Simulation summary

* (10-17)-oriented PbSnTe₂ surface in R-3m: r²SCAN+rVV10 E_surf 0.38 J/m2
* (1 0 2)-oriented ZrPt₂Si₂ surface in I4/mmm: r²SCAN E_surf 1.27 J/m2
* (0 0 1)-oriented CuInSnSe₄ surface in I-4: r²SCAN E_surf 0.48 J/m2
* (1 -1 1)-oriented Pr₃Re₂O₉ surface in P-1: r²SCAN E_surf 1.01 J/m2
* Zr6ZnIn5 in Cmmm, (132) surface: r²SCAN E_surf 1.39 J/m2
* (3 0 2)-oriented CaRh₂O₄ surface in Pnma: r²SCAN E_surf 1.85 J/m2
* (02-21)-oriented Y₂ReAl₃ surface in R-3m: r²SCAN+rVV10 E_surf 1.71 J/m2
* (1 0 3)-oriented chalcopyrite CdSnSb₂ surface: r²SCAN+rVV10 E_surf 0.61 J/m2